AlBN2 [#115], under 2.5 GPa pressure by PET-OMat-S (machine-learned potential) → lattice thermal conductivity (κxx + κyy + κzz)/3 at 300 K 94.07 W m⁻¹ K⁻¹, κph(300 K) perpendicular to the c axis 102.3 W m⁻¹ K⁻¹, κL,c(300 K) 77.55 W m⁻¹ K⁻¹, lattice thermal conductivity (κxx + κyy + κzz)/3 at 300 K with one isotope per element 96.27 W m⁻¹ K⁻¹